YAlIn2N4 (R-3m) / DFT (PBEsol) (remark: doubtful: the cell and its end members may not have kept one structure) / energy of mixing from YIn3N4 and YAl3N4 in the R-3m structure: 73.19 meV/atom